[PET-OMAD-S (machine-learned potential)] InAl2NAs2 in P3m1, +3% biaxial strain in the (0001) plane, other dimensions held: E(ε) − E(0) = 20.09 meV per atom, average of the two in-plane principal stresses (tension taken as positive) = 4.992 GPa
[GGA-PBEsol] Sc3InO in Pm-3m: bulk modulus B0 = 108 GPa